α-cristobalite SiO2(101) with 4.9 single silanols per nm², reaction O-Ge(OEt)3* + Se(SiMe3)2 → O-Ge(OEt)2(Se(SiMe3))* + SiMe3(OEt) (ligand swap with a co-reactant; following O-H* + Ge(OEt)4 → O-Ge(OEt)3* + EtOH; the grafted Ge is bonded to one O of the surface), 1.63 nm² cell by RPBE//r²SCAN+rVV10 (remark: not checked against measurements) -> activation energy from the adsorbed state 1.74 eV, energy of the activated complex with the isolated reactants taken as zero 2.14 eV, transition-state energy relative to the adsorbed products 2.23 eV, effective activation barrier E_eff (maximum height of any state above any preceding state, desorption included) 2.14 eV